{"formula": "monoclinic HfO2", "sg": "P2_1/c", "case": "silicon–copper defect pair (Si(Hf)–Cu(i)), charge 0, spin 1/2, about C1 symmetry, nucleus: O with 1 Cu at 2.08 Å and 3 Hf at 2.11 to 2.17 Å, 2.08 Å from the atom with the most spin", "xc": "HSE06", "remark": "the sign means little, as η is near 1", "¹⁷O quadrupole coupling constant [MHz]": -2.10, "EFG asymmetry parameter η": 0.90}
{"formula": "α-Al2O3", "case": "hafnium–zirconium defect pair (Hf(Al)–Zr(Al)), charge +1, spin 1/2, about C3 symmetry, nucleus: O with 3 Al at 1.85 to 2.01 Å and 1 Hf at 2.00 Å, 4.04 Å from the atom with the most spin, mean of 3 alike", "xc": "DD-PBE0 on HSE06 geometries", "remark": "the sign means little, as η is near 1", "¹⁷O quadrupole coupling constant [MHz]": 2.30}